Calculations on LaLiTi2O6 (space group P4/mmm) with GGA-PBE yield an E_form of -3.03 eV/atom.
Calculations on TaVSi4 (space group P2) (-1% biaxial strain parallel to (100)) with r²SCAN yield a computed band gap of 0.00 eV.
Calculations on NaCoZr2F11 (space group C2/m) (uniaxially strained by -1% along [010]) with GGA-PBEsol (remark: doubtful) yield an E_strained − E_unstrained of 0.622 meV/atom.
With r²SCAN, we obtain for TaV3O8 (space group Amm2) (uniaxial [010] strain of +1%, laterally clamped) a net spin moment of 0.33 μB per atom.
With r²SCAN, we obtain for Pt3HgO6 (space group Cmmm) a computed band gap of 0.29 eV.
Calculations on La2SSe2 (space group P-6m2) with HSE06@PBE yield a computed band gap of 1.99 eV.
Calculations on Y2HfGeO7 (space group Cm) with AM05 (remark: doubtful: it includes the strain energy of another functional's geometry) yield an E_form of -3.07 eV/atom.
With GGA-PBE, we obtain for LuMnIn2Ga2 (space group Cmcm) a largest single-site spin moment (m_max) of 3.260 μB.
Calculations on Th2Cu (space group I4/mcm) with GGA-PBEsol yield a G_H of 33.70 GPa, a polycrystalline Young's modulus (Hill) of 88.97 GPa, an elastic stiffness constant C11 of 132.2 GPa, an elastic stiffness constant C12 of 66.94 GPa, an elastic stiffness constant C13 of 57.64 GPa and an elastic stiffness constant C33 of 116.1 GPa.
Calculations on AuInCr4S8 (space group F-43m) (without spin polarization) with GGA-PBEsol yield a ΔE vs. ferromagnetic start of 326.0 meV per Cr atom.
With GGA-PBE, we obtain for BaMnPb2 (space group I4/mmm) a net spin moment of 0.00 μB per atom.
Calculations on InB2N2P (space group Imm2) with GGA-PBEsol yield an E_form of -0.50 eV/atom.
With PBE+U, we obtain for colquiriite-type LiCaNiF6 a unit-cell parameter a of 5.142 Å and a lattice constant c of 9.810 Å. As measured, it has a = 5.06 Å (LiCaAlF6 type).
With PBE0@PBE, we obtain for Zn4GeSi3N8 (space group P-4) (+1.6% biaxial strain parallel to (110)) a computed band gap of 4.92 eV.
With GGA-PBEsol, we obtain for NaLi5P2 (space group P3m1) (-2% biaxial strain parallel to (0001)) an E_strained − E_unstrained of 4.548 meV/atom and an average in-plane normal stress (+ tensile, − compressive) of -2.179 GPa.
Calculations on a free-standing 2D crystal of ZrTiSe2Te2 (biaxially strained in plane by +3%) with GGA-PBE (remark: without LO-TO splitting) yield an ω_max(Γ) of 253 cm-1.
Calculations on NaSnP (space group P6_3mc) (+3% biaxial strain parallel to (10-10)) with PET-OMAD-S (machine-learned potential) yield a volume of 26.2 Å3/atom.
With MACE-MPA-0+D3(BJ) (machine-learned potential), we obtain for Al2PAs (space group R3m) (remark: without LO-TO splitting) an ω_max(Γ) of 412 cm-1.
With GGA-PBE, we obtain for FeSi-type OsSi (space group P2_13) a frequency of the lowest Γ-point optical mode (negative values denote imaginary frequencies) of 122.6 cm-1.
Calculations on InGaAlP3 (space group P3m1) with GGA-PBE yield a volume of 22.8 Å3/atom.
Calculations on NbWHf2O8 (space group Pm) with vdW-DF yield a DOS within ~0.4 eV of E_F of 0.421 states/eV per atom.
Calculations on Ta3NbC4 (space group Cmmm) (+2% biaxial strain in the (001) plane) with MACE-MPA-0 (machine-learned potential) yield a volume of 11.5 Å3/atom.
Calculations on Ta2CSi (space group Pmmn) (at 3 gigapascals) with LDA (VWN) yield a DOS within ~0.2 eV of E_F of 0.518 states/eV per atom.
Calculations on Pb2TiRuO6 (space group Pmm2) (-1.6% biaxial strain parallel to (001)) with GGA-PBE yield a net spin moment of 0.05 μB per atom.